First-principles data

HISS run on KPF6 (space group R-3), +1.8% shear strain between [0001] and [11-20] (remark: doubtful: the cell may not be fully relaxed) finished: calculated E_gap = 11.42 eV
WC run on CsBaP (space group F-43m) finished: calculated minimum direct band gap = 1.000 eV